We ran PET-OMat-S (machine-learned potential) on HfZr<sub>2</sub>TiO<sub>8</sub> [C222, #21] (-0.8% uniaxial strain along [001]) and found that its average volume per atom is 13.7 Å3/atom.